DFT results

formula  system  theory  remark  result
bare TiN(100)  reaction [C9H15N2]* + Ru(tmm)(CO)3 → [C9H15N2]Ru(tmm)(CO)2* + CO (Ru(tmm)(CO)3 = tricarbonyl(trimethylenemethane)ruthenium) at a full inhibitor layer of 1,3-diisopropylimidazol-2-ylidene (bound by IiPr → C9H15N2* + ½ H2; 1.7 per nm²), 1.78 nm² cell, gas at 10 Pa  transition-state theory on r²SCAN+rVV10  not checked against measurements; from a constrained structure, not a true saddle; its electronic state is in doubt; with estimated vibrations  log10 of the prefactor of the reaction from the adsorbed state in s⁻¹ (250 °C) 13.1; log10 of the rate constant of the reaction from the adsorbed state in s⁻¹ (250 °C) -33.1
amorphous SiO₂ surface with an OH density of 4.1 nm⁻²  (1,3-cyclohexadiene)(methylcyclopentadienyl)iridium adsorbed on a full inhibitor layer of (dimethylamino)trimethylsilane (bound by SiMe3(NMe2) + H* → SiC3H9* + C2H7N; 2.8 per nm²), less one molecule per cell,, 1.45 nm² supercell  transition-state theory on HSE06-D3(BJ)//r²SCAN+rVV10  not checked against measurements; one patch of a glass that a learned potential made; the slab has a lower form; with estimated vibrations  Arrhenius activation energy of molecular desorption (250 °C) 0.68 eV; log10 of the rate constant of molecular desorption in s⁻¹ (150 °C) 10.2; log10 of the rate constant of molecular desorption in s⁻¹ (250 °C) 11.8; log10 of the rate constant of molecular desorption in s⁻¹ (350 °C) 12.8
bare tungsten(110)  Mo(CO)6 adsorbed on a full inhibitor layer of aniline (bound by aniline → C6H6N* + ½ H2; 2.7 per nm²), less one molecule per cell,, 1.48 nm² surface unit cell, gas-phase pressure of 10 Pa  transition-state theory on rev-vdW-DF2//r²SCAN+rVV10  not checked against measurements; with estimated vibrations  log10 of the equilibrium fractional coverage by the intact molecule, ignoring reactions (250 °C) -10.6
bare ruthenium(0001)  reaction Hf(NMe2)4 → C8H23HfN4* + H* (by C-H scission; Hf(NMe2)4 = tetrakis(dimethylamido)hafnium) at a full inhibitor layer of p-toluidine (bound by toluidine → C7H8N* + ½ H2; 1.9 per nm²), less one molecule per cell,, 1.57 nm² surface unit cell, gas-phase pressure of 10 Pa  transition-state theory on r²SCAN+rVV10  not checked against measurements; with estimated vibrations  log10 of the net rate per site in s⁻¹, ignoring competing reactions (150 °C) 4.1; log10 of the net rate per site in s⁻¹, ignoring competing reactions (250 °C) 4.1; log10 of the net rate per site in s⁻¹, ignoring competing reactions (350 °C) 4.0
hydroxylated monoclinic HfO2(-111), with 2.3 terminal OH and 2.3 bridging OH per nm²  reaction MoF6 → MoF5* + F*, 1.31 nm² cell  optB88-vdW//r²SCAN+rVV10  r2SCAN+rVV10 missed its lab check on barriers; a higher saddle may lie on the way; an unconfirmed saddle; other bonds change too  transition-state energy (relative to the separated reactants) -1.42 eV
c(2×2)-Cl phase on Cu(100), half a monolayer in the fourfold hollow sites  reaction HfCl4 → HfCl4 (which only trades Cl with the surface, and is left with no bond to it), 1.01 nm² surface unit cell, gas-phase pressure of 10 Pa  transition-state theory on optB88-vdW//r²SCAN+rVV10  r2SCAN+rVV10 missed its lab check on sticking probabilities  Arrhenius activation energy of the reaction from the adsorbed state (250 °C) 1.12 eV; log10 of the rate constant of the reaction from the adsorbed state in s⁻¹ (250 °C) 0.6; log10 of the forward rate per site in s⁻¹, ignoring the reverse reaction (250 °C) -7.3